Calculated properties

Crystal & Symmetry & Theory & Remark & Calculated optical absorption onset relative to Eg [eV] & Direct absorption edge (α = 10 μm⁻¹) [eV] & Direct optical absorption coefficient α at λ = 589 nm [per μm] & Ideal solar cell efficiency for a 0.5 μm thick absorber with direct absorption only [%] \\
\hline
Er2TeSe2 & No. 71 & r2SCAN+rVV10 shifted to the HSE06 gap & 4f levels left out & 0.56 & 2.77 & 0.00 & 7.8 \\